Calculated properties

[r2SCAN+rVV10] polar orthorhombic (Pca2_1) ZrO2, Sc on 6.25% of cation sites, compensating O vacancies on 1.56% of O sites, uncompensated O vacancies on 3.12% of O sites, stress-free, one quasi-random Zr30Sc2O61 cell, uniform polarization reversal through the tetragonal structure (remark: not checked against measurements; probably an upper bound): activation barrier for ferroelectric switching = 30.7 meV per formula unit
[r2SCAN] Hf0.5Zr0.5O2:(La,Cl) in the polar Pca2₁ phase, 6.25% cation-site La and 3.12% anion-site Cl, stress-free, one quasi-random Hf15Zr15La2O62Cl2 cell, uniform polarization reversal through the tetragonal structure (remark: not checked against measurements; the tetragonal structure is distorted): activation barrier for ferroelectric switching = 74.8 meV per formula unit, energy of the switched state relative to the initial state, with the dopant sites unchanged = 37.6 meV per formula unit, spontaneous polarization P_s (half the switched charge along c) = 49.7 μC cm⁻²